Computed values

With DFT (LDA), we obtain for AsCaN4P (Cc) (remark: doubtful: it includes the strain energy of another functional's geometry) a formation energy of -0.66 eV/atom. Calculations on WTaSi2C4 (P3m1) with vdW-DF-cx (remark: doubtful: it includes the strain energy of another functional's geometry) yield a formation energy of 0.10 eV/atom. Calculations on Rh2MgIn (P4/mmm) with SCAN+rVV10 yield a formation energy of -0.57 eV/atom. With mBEEF, we obtain for LaZn3 (P63/mmc) (remark: doubtful: it includes the strain energy of another functional's geometry) a formation energy of -0.30 eV/atom. With PET-OMat-S (machine-learned potential), we obtain for CdCs2I6Sn (Fm-3m) a formation energy of -1.07 eV/atom. With DFT-r2SCAN, we obtain for Mo2NiRu (P4/mmm) a formation energy of 0.00 eV/atom. Calculations on Al2GaN4Sc (Cmmm) with DFT-PBEsol yield a formation energy of -1.19 eV/atom. Calculations on IrCo7 (Fm-3m) with optB86b-vdW yield a formation energy of 0.04 eV/atom. With PET-OMat-S (machine-learned potential), we obtain for CHfMo (P31m) a formation energy of -0.46 eV/atom. Calculations on InPt2Sc (Fm-3m) with DFT-PBEsol yield a formation energy of -0.92 eV/atom. With DFT-r2SCAN, we obtain for LaSi2NbO8 (I-4m2) a formation energy of -3.07 eV/atom. Calculations on AlMgSeTe3Tl (P1) with DFT-r2SCAN yield a formation energy of -0.63 eV/atom. With DFT-PBEsol, we obtain for HgPb2Se2Te (P-3m1) a formation energy of -0.31 eV/atom. Calculations on AsNaSn (P3m1) with DFT-r2SCAN yield a formation energy of -0.41 eV/atom. Calculations on CaGa2O4 (P21) with SevenNet-0+D3(BJ) (machine-learned potential) yield a formation energy of -2.32 eV/atom. Calculations on BiGa3InP3 (R3m) with DFT-HSE06 (remark: doubtful: it includes the strain energy of another functional's geometry) yield a formation energy of -0.21 eV/atom. With DFT-r2SCAN, we obtain for HgPb3SeTe3 (Amm2) a formation energy of -0.42 eV/atom. Calculations on CdLiO2Rb (P3m1) with DFT-PBEsol yield a formation energy of -1.31 eV/atom. Calculations on I6InPbSc (P312) with OFR2 yield a formation energy of -1.11 eV/atom. With optB86b-vdW, we obtain for Al5AsP2Sb2 (R3m) (remark: doubtful: it includes the strain energy of another functional's geometry) a formation energy of -0.35 eV/atom. Calculations on AlAuTi (F-43m) with rSCAN yield a formation energy of -0.50 eV/atom. Experiment gives BrCs (Pm-3m) a formation enthalpy of -405.8 kJ/mol (298 K). With RPA@r2SCAN, we obtain for B2 BrCs a formation energy of -2.15 eV/atom. With PET-OMat-S (machine-learned potential), we obtain for NiPt4Al5 (P4/mmm) a formation energy of -0.88 eV/atom. With DFT-HSE06, we obtain for Cu3Y2Zn (Cm) (remark: doubtful: it includes the strain energy of another functional's geometry) a formation energy of -0.28 eV/atom. With r2SCAN+D3(BJ), we obtain for Se4TeZn5 (R3m) (remark: doubtful: it includes the strain energy of another functional's geometry) a formation energy of -0.75 eV/atom. With optB86b-vdW, we obtain for LiMg2NTe (P4/mmm) (remark: doubtful: it includes the strain energy of another functional's geometry) a formation energy of -0.87 eV/atom. Calculations on Cu3S2SbTe2 (Cmm2) with WC (remark: doubtful: it relaxed to a cell whose proportions differ from the given one's by over 8%) yield a formation energy of -0.02 eV/atom. Calculations on C4TaTi2V (P2/m) with PET-OMat-S (machine-learned potential) yield a formation energy of -0.74 eV/atom. With SCAN, we obtain for AlB2GaP4 (Pm) (remark: doubtful: it includes the strain energy of another functional's geometry) a formation energy of -0.25 eV/atom. With DFT-PBEsol, we obtain for LaLiTe2 (R-3m) a formation energy of -1.34 eV/atom. With MACE-MPA-0 (machine-learned potential), we obtain for CaO4Y2 (Fd-3m) a formation energy of -3.50 eV/atom. Calculations on N6Ti5Zr (P4/mmm) with PET-OMat-S (machine-learned potential) yield a formation energy of -1.75 eV/atom.